DFT results

| Crystal | Symmetry | Theory | Remark | Result |
|---|---|---|---|---|
| EuHfRh₂ | P4/mmm | r2SCAN | - | DOS at the Fermi level (SOC included) 0.74 per eV per atom |
| Rb₃Ag(PO₄)₂ | P1̄ | r2SCAN + SOC | - | spin splitting of the valence band 0.00 meV; linear spin-splitting coefficient for holes 0.00 eV Å; SOC-induced conduction-band spin splitting 0.00 meV; spin-splitting parameter α of the conduction band 0.00 eV Å |
| La₂(CN₂)₃ | R3̄c | r2SCAN | - | G 13.0 GPa; Young's modulus E 36.7 GPa; Poisson's ratio 0.41; density 3.10 g cm⁻³; bulk modulus (K) 60.9 GPa; universal anisotropic index 3.5 |
| Ni₂Pd₃Cu | P4/mmm | r2SCAN + SOC | - | orbital magnetic moment of nickel with spins along c 0.086 μB; orbital contribution to the Ni magnetic moment with spins oriented along the a axis 0.082 μB |
| Co2RhSn3 | Cmmm | r2SCAN | - | cobalt electric field gradient (Vzz) 2.17 ×10²¹ V/m²; ηQ(Co) 0.95; absolute value of the nuclear quadrupole coupling constant of cobalt 22.1 MHz; position of the highest-frequency peak in the cobalt NQR spectrum 4.27 MHz; rhodium electric field gradient (Vzz) -7.55 ×10²¹ V/m²; ηQ(Rh) 0.60 |
| K₂HgSiTe₄ | I4̄2m | r2SCAN+rVV10 | - | formation energy relative to the convex hull 0.0 meV/atom; cohesive energy (E_coh) 2.83 eV per atom; density 5.22 g cm⁻³; formation energy E_f calculated with spin–orbit coupling (SOC) -0.650 eV per atom |
| LuCu₂Si₂ | I4/mmm | r2SCAN | - | imaginary part of the interband dielectric function at 3 eV 16; imaginary part of the interband dielectric function at 5 eV 10 |
| CaAu₂S₂ | I4₁/amd | r2SCAN | - | ab-plane effective electron mass 0.69 m_0; electron effective mass along [001] 0.31 m_0 |
| C15 ZrFe2 | Fd-3m | r2SCAN | - | average Bader charge of Zr 1.32 e; average Bader charge of Fe -0.66 e |
| C₁₄H₁₃N₃O₇ | P1̄ | r2SCAN | - | r2SCAN Eg w/o SOC 2.24 eV |
| Na₂PbUS₄ | P2/m | r2SCAN | - | electron effective mass along [010] 2.9 m_0; electron effective mass me* along the a direction 3.8 m_0 |
| Li₂ErYSe₄ | P2/m | r2SCAN shifted to the HSE06 gap | 4f levels left out | calculated energy difference ΔE (absorption onset minus band gap) 1.15 eV; direct absorption onset at α = 10 μm⁻¹ 3.61 eV; direct absorption coefficient at 589 nm 0.00 per μm; η_max of an ideal 0.5 μm thick solar cell (direct transitions only) 0.8 % |